Simulation summary

compound	space group	method	remark	excess enthalpy over a mechanical mixture of C2 Ag2ZnSiS2Se2 and C2 Ag2CdSiS2Se2 [meV/atom]
Ag4 Cd1 S4 Se4 Si2 Zn1	P1, #1	vdW-DF2	doubtful: it includes the strain energy of another functional's geometry	3.313